Computed values

crystal	space group	case	theory	remark	result
the reaction COH* → CO* + H* on Co/Si-terminated CoSi2(110)	-	-	RPBE//rev-vdW-DF2	-	energy barrier for the surface reaction from the adsorbed initial state 0.74 eV
decomposition of adsorbed CNH to adsorbed NH and adsorbed atomic carbon over the Si-terminated (021) surface of C49-phase TiSi2 (lattice constants a < c < b)	-	-	RPBE//rev-vdW-DF2	not checked against measurements	surface reaction energy ΔE, each adsorbate in its own cell -1.21 eV
HF adsorbed on silicon (100)-(2×1) terminated with one F per dimer atom	-	coverage 0.85 per nm², intact	rev-vdW-DF2//r2SCAN+rVV10	not checked against measurements	E_slab+ads − E_slab − E_ads,free -0.34 eV
gas-phase reaction cyclo[CHCHCHCHCHCHCHCH] → cyclo[CCHCHCHCHCHCHCH] + H	-	-	optB88-vdW//PBE0-D3(BJ)	-	reaction enthalpy at 298 K 377.2 kJ mol⁻¹
SrHgPb intermetallic	P63mc	r2SCAN structure	DFT (PBEsol)	-	product of bulk resistivity and electron mean free path for current along a, with constant mean free path 50.9 ×10⁻¹⁶ Ω m²; ρ₀λ product along c (constant mean free path approximation) 57.8 ×10⁻¹⁶ Ω m²; ρ×λ figure of merit (constant mean free path, from the isotropic average of the conductivity tensor) 53.0 ×10⁻¹⁶ Ω m²
amorphous SiO2 with 4.1 OH/nm²	-	reaction O-SiHMe2* + H2O → O-SiMe2(OH)* + H2 (co-reactant's ligand exchange; following O-H* + SiH2Me2 → O-SiHMe2* + H2; the grafted Si is bonded to one O of the surface), 1.45 nm² cell	r2SCAN+rVV10	one patch of a glass that a learned potential made	zero-point vibrational contribution to the activation energy out of the adsorbed precursor state -0.09 eV; zero-point correction to ETS, with the separated reactants as the zero of energy 0.01 eV; ΔZPE_ads before reaction 0.10 eV; ZPE contribution to the overall reaction energy, with reactants and products both at infinite separation -0.11 eV
O vacancy in the interfacial region between an amorphous Al2O3 film and the ZnO(11-20) substrate	-	5.3 Å into the amorphous Al2O3 from interface 1, total charge +1, reaction: H in the O vacancy → the vacancy + H on a nearby anion	r2SCAN + transition-state theory with a kT/h prefactor	one path at one site in one model; not checked against measurements	base-10 logarithm of the zero-point-corrected forward rate in s⁻¹ at 125 °C -25.1; base-10 logarithm of the zero-point-corrected forward rate in s⁻¹ at 400 °C -9.3
aluminum nitride AlN	-	P-on-Al substitution, charge -3, spin 1/2, about C1 symmetry, nucleus: P with 1 N at 1.81 Å and 3 Al at 2.43 to 2.55 Å, part of the defect and with the most spin	PBEsol on HSE06 geometries	this charge is never the stable one; the isotropic part lacks core polarization; in a test radical the isotropic part was over 25% off the all-electron value	A_iso(³¹P) 419 MHz; ³¹P anisotropic hyperfine coupling constant b (A∥ = a + 2b) 193 MHz
the gas-phase dissociation Si(NMe2)3 → Si(NMe2)2 + NMe2	-	-	r2SCAN-D4//ωB97X-D3(BJ)	not checked against measurements	BDE(0 K) 2.03 eV
wurtzite BeO	P63mc	F-on-O substitution, charge +1, no free-carrier scattering, 1e20 defects/cm³	r2SCAN + T-matrix and Boltzmann transport	this method missed its lab check on dopants that give free carriers; the defect's scattering is probably a little low	⟨τph-def⁻¹⟩ at 3 THz 0.21 ns⁻¹; ⟨τph-def⁻¹⟩ at 4 THz 0.75 ns⁻¹; ⟨τph-def⁻¹⟩ at 6 THz 9.9 ns⁻¹; ⟨τph-def⁻¹⟩ at 8 THz 48 ns⁻¹; ⟨τph-def⁻¹⟩ at 12 THz 58 ns⁻¹; ⟨τph-def⁻¹⟩ at 16 THz 46 ns⁻¹
bare Ru(0001) vs. amorphous Si3N4 (4.3 nm⁻² NH2, 4.3 nm⁻² NH)	-	initial uptake of bis(2,4-dimethylpentadienyl)ruthenium with no inhibitor, precursor at 10 Pa	transition-state theory on optB88-vdW//r2SCAN+rVV10 (no better than guessing on published processes)	r2SCAN+rVV10 missed its lab check on sticking probabilities; first steps on ideal surfaces, not a film's selectivity; one patch of a glass that a learned potential made; the slab has a lower form; this approach missed its lab check on selectivity; uptake on Ru(0001) may be too high	base-10 logarithm of the uptake rate on Ru(0001) relative to Si3N4 at 150 °C 10.4; base-10 logarithm of the uptake rate on Ru(0001) relative to Si3N4 at 250 °C 8.1; base-10 logarithm of the uptake rate on Ru(0001) relative to Si3N4 at 350 °C 6.8
CH2CCHCCH on Al/Rh-terminated RhAl(110)	-	-	optB88-vdW//rev-vdW-DF2	the same calculation in rev-vdW-DF2 missed its lab check	chemisorption or physisorption energy (negative if bound) -3.11 eV; formation energy w.r.t. CH4(g) + H2(g) 6.13 eV